First-principles data

According to DFT (r2SCAN), trigonal ZnGeTeO6 (space group P312) has an average vibrational frequency of the zinc atoms of 139 cm-1, an average vibrational frequency of the germanium atoms of 284 cm-1, an average vibrational frequency of the tellurium atoms of 262 cm-1 and an average vibrational frequency of the oxygen atoms of 498 cm-1.
According to r2SCAN+rVV10, MnSnSe4 (space group P2/m) has an average phonon frequency of 150 cm-1, a T_D derived from the average phonon frequency of 287 K, a largest frequency gap in the phonon band structure of 0 cm-1, a ZPE of 27.8 meV/atom and a c_v at 298 K of 0.291 J/g·K.